{"formula": "GaN, layered hexagonal, buckling suppressed by constraint, Y dopant on 33.3% of cation sites", "case": "stress-free, one quasi-random Ga32Y16N48 cell", "xc": "LDA", "remark": "not checked against measurements", "energy above the wurtzite phase [meV per formula unit]": 233.5}
{"formula": "isolated slab with 6 metal-atom layers built from bulk P42/nmc HfO2 in the (110) orientation", "case": "indexed on a 3.6 × 3.6 × 5.2 Å cell, at +3% biaxial strain, bare, held to its symmetry", "xc": "LDA on r2SCAN+rVV10 geometries", "remark": "not checked against measurements", "energy of the equally strained parent crystal relative to the unstrained bulk monoclinic (P21/c) phase [meV per cation]": 238.9}
{"formula": "Pca2₁ ZrO2 with 6.25% Fe on cation sites, compensated by vacancies on 1.56% of O sites", "case": "stress-free, one quasi-random Zr30Fe2O63 cell, uniform polarization reversal with oxygen crossing the cation planes, through Pbcm", "xc": "PBEsol", "remark": "not checked against measurements", "ferroelectric switching barrier [meV per formula unit]": 117.8, "ΔE between final and initial polarization states, E_final − E_initial, with dopants kept on their original sites [meV per formula unit]": 4.4, "ferroelectric polarization P_s along c, half of the total reversal 2P_s [μC/cm²]": 67.3}
{"formula": "C–H bond cleavage of C5H6* to C5H5* and H* over Si-terminated NbSi2(10-12)", "xc": "r2SCAN+rVV10//rev-vdW-DF2", "remark": "not checked against measurements", "reaction energy relative to isolated adsorbed species, without coadsorbate interactions [eV]": 0.02}
{"formula": "clean Mo(110)", "case": "tricarbonyl(trimethylenemethane)ruthenium adsorbed on a full inhibitor layer of trimethoxy(propyl)silane (bound by Si(nPr)(OMe)3 → SiC5H13O2* + CH2O* + ½ H2; 2.0 per nm²), less one molecule per cell,, 1.54 nm² cell, gas at 10 Pa", "xc": "transition-state theory on rev-vdW-DF2//r2SCAN+rVV10", "remark": "not checked against measurements; the adsorbed molecule has taken so much charge that it has all but reacted; with estimated vibrations", "lg θ_eq for molecular adsorption at 250 °C, with no reactions considered": 0.0}
{"formula": "adsorbed CH3CHC(O)CCHCHC on Ir(111)", "xc": "rev-vdW-DF2", "nearest surface Ir distance from adsorbate C [Å]": 1.98, "nearest surface Ir distance from adsorbate O [Å]": 2.11, "maximum C–C bond distance in the adsorbate [Å]": 1.51, "intra-adsorbate C–O bond length [Å]": 1.31}
{"formula": "In-Ga-Zn oxide (amorphous, 5:1:3 metal atomic ratio)", "case": "O atom (bonded to 1 In, 1 Ga and 2 Zn; 3.20 Å from the defect) at an O vacancy holding two H (charge +2; as one H on metal and a hydroxyl; the missing O was bonded to 3 In and 1 Ga; nearest metals Ga at 1.8 Å, In at 2.3 Å, In at 2.3 Å, In at 2.3 Å and In at 3.5 Å)", "xc": "HSE06 on r2SCAN geometries", "remark": "such values missed their lab check; a learned potential made the glass", "¹⁷O quadrupolar coupling constant C_Q [MHz]": 3.27}
{"formula": "t-phase ZrO2 (P42/nmc) with 6.25% Gd (cation-site basis) and 1.56% compensating O vacancies (O-site basis)", "case": "stress-free, one quasi-random Zr30Gd2O63 cell", "xc": "r2SCAN+rVV10", "mean BEC of Gd [e]": 4.07, "mean BEC of Zr [e]": 5.43, "mean BEC of O [e]": -2.71}
{"formula": "gaseous YCl2Br", "case": "name: bromodichloroyttrium", "xc": "ωB97X-D3(BJ)", "harmonic frequency ω_1 (of 6 modes, lowest first) [cm-1]": 44, "harmonic frequency ω_2 (of 6 modes, lowest first) [cm-1]": 64, "harmonic frequency ω_3 (of 6 modes, lowest first) [cm-1]": 78, "harmonic frequency ω_4 (of 6 modes, lowest first) [cm-1]": 264, "harmonic frequency ω_5 (of 6 modes, lowest first) [cm-1]": 373, "harmonic frequency ω_6 (of 6 modes, lowest first) [cm-1]": 397}
{"formula": "gaseous WCl2", "case": "name: tungsten dichloride", "xc": "ωB97X-D3(BJ)", "remark": "a ground state's spin is unsure", "W–Cl distance (center to ligand) [Å]": 2.270, "Cl-W-Cl bond angle [deg]": 140}
{"formula": "reaction 2 Co(Me-amd)2(g) + 11 AlH3(N(CH3)3)(g) → Co2Al9(s) + 2 AlH2(Me-amd)(g) + 11 N(CH3)3(g) + 2 CH3CN(g) + 2 HCN(g) + 31/2 H2(g) + 2 CH4(g)", "case": "Me-amd: N,N'-dimethylacetamidinate", "xc": "ωB97M-V with measured sublimation enthalpies and rev-vdW-DF2's formation energy of the solid", "remark": "this method missed its lab check", "ΔH_r at 298 K [eV]": -2.92}
{"formula": "the gas-phase dissociative ionization e⁻ + InMeBr2 → InBr2 + CH3⁺ + 2 e⁻", "xc": "PBE0-D3(BJ)//ωB97X-D3(BJ)", "remark": "not checked against measurements", "reaction threshold energy from thermochemistry at 0 K [eV]": 12.48}
{"formula": "cation-anion co-doped Hf0.5Zr0.5O2 (Ga on 3.12% of metal sites, F on 1.56% of anion sites) in the antipolar orthorhombic Pbca phase", "case": "stress-free, one quasi-random Zr16Hf15GaO63F cell", "xc": "r2SCAN", "remark": "not checked against measurements", "ΔE vs. Pca2_1 [meV per formula unit]": -7.6}
{"formula": "α-cristobalite SiO2(101) with a surface F concentration of 4.9 × 10¹⁴ atoms/cm²", "case": "etch step (*O)2SiF2 + COF2(g) → (*O)SiF3 + *OCOF (COF2 breaking the Si-O back bond; once the site has reacted with 1 HF), 1.63 nm² cell", "xc": "transition-state theory on rev-vdW-DF2//r2SCAN+rVV10", "remark": "r2SCAN+rVV10 missed its lab check on barriers", "log10 of the rate of passage through the TS in s⁻¹ per free site from the gas-phase reactant at 1 Torr and 25 °C": -25.9, "log10 of the rate of passage through the TS in s⁻¹ per free site from the gas-phase reactant at 1 Torr and 250 °C": -14.7, "log10 of the rate of passage through the TS in s⁻¹ per free site from the gas-phase reactant at 1 Torr and 600 °C": -8.6, "log10 k (k in s⁻¹, reaction from the adsorbed state, 25 °C)": -18.3, "log10 k (k in s⁻¹, reaction from the adsorbed state, 250 °C)": -6.0}
{"formula": "Ga1 In1 O4 Zn1", "sg": "R3m, No. 160", "case": "point defect W(Ga), with the pure elements as reservoirs", "xc": "r2SCAN with HSE06 band edges", "remark": "an unsure finite-size correction; not checked against measurements", "formation energy ΔE_f with the Fermi level at the center of the bandgap [eV]": -0.77, "ground-state defect charge for E_F − E_V = E_g/2 [e]": 3}
{"formula": "intermediate of the gas-phase ligand exchange Ir(acac)(CO)2 + BCl3 → IrCl(CO)2 + BCl2OC(CH3)(CHC(CH3)(O))", "case": "singlet, with both the old and the new bonds; acac: acetylacetonate", "xc": "ωB97M-V//ωB97X-D3(BJ)", "remark": "not checked against measurements", "relative enthalpy at 298 K (vs. separated reactants) [kJ mol⁻¹]": -23.5}
{"formula": "gas-phase dissociation Ir(Me-amd)(CO) → Ir(Me-amd) + CO", "case": "Me-amd: N,N'-dimethylacetamidinato", "xc": "PBE0-D3(BJ)//ωB97X-D3(BJ)", "remark": "not checked against measurements", "BDE at 0 K [eV]": 3.40}
{"formula": "hydroxylated monoclinic ZrO2(-111) surface (4.5 bridging OH/nm²)", "case": "C atom (in C6H18HfN3; bonded to 3 H and N; one of 6 alike) of the adsorbed product of the step O-H* + Hf(NMe2)4 → O-Hf(NMe2)3* + HNMe2, coverage 0.75 per nm²", "xc": "r2SCAN ΔSCF on r2SCAN+rVV10 geometries", "remark": "its lab check passed, but had no case like this; the product may have lower forms", "C 1s XPS binding energy referred to the vacuum level of the surface before adsorption and calibrated to a single measured peak [eV]": 290.08}
{"formula": "substitutional H on the Se site in freestanding 1T-HfSe2 monolayer", "xc": "r2SCAN+rVV10", "remark": "a shallow level, mostly set by the cell's size; depends on the cell's size; such values missed their lab check", "ε(+/0) − E_v [eV]": 0.76, "E_c − ε(+/0) [eV]": 0.19, "absolute (+1/0) transition level (vacuum level = 0) [eV]": -5.14}
{"formula": "CN⁺ + CN + 2e⁻ channel in electron ionization of gaseous C2N2", "case": "parent molecule: cyanogen", "xc": "CCSD(T)//ωB97X-D3(BJ)", "reaction threshold energy from thermochemistry at 0 K [eV]": 19.83}
{"formula": "[Co(CHN4)(H2O)5]+ (solvent: water)", "case": "octahedral, quartet, ligand bound by 1 ring N; ligand, in any protonation state: tetrazolate", "xc": "ωB97M-V/SMD//B3LYP-D4 with no outer waters", "ligand ring N–Co Wiberg bond order": 0.23, "lowest Co–OH2 Wiberg bond index": 0.15, "largest Co–water Wiberg bond order": 0.16}
{"formula": "wz-AlN:Li,Hf with 8.33% Li and 16.7% Hf as percentages of all cation sites", "case": "stress-free, one quasi-random Al36Hf8Li4N48 cell", "xc": "HSE06", "remark": "not checked against measurements", "a-axis length [Å]": 3.212, "c-axis lattice parameter [Å]": 4.987}
{"formula": "Co/Si-terminated CoSi2(110): SiH3OC(CH3)(CHC(CH3)(O))* -> SiH2OC(CH3)(CHC(CH3)(O))* + H*", "xc": "rev-vdW-DF2", "remark": "this method missed its lab check; it probably has a faster way to split", "saddle-point energy with respect to the gaseous reactant [eV]": -1.56}
{"formula": "gas-phase dissociation SiH2(NEtMe) → SiH2 + NEtMe", "xc": "CCSD(T)//ωB97X-D3(BJ)", "remark": "not checked against measurements", "BDE at 0 K [eV]": 2.95}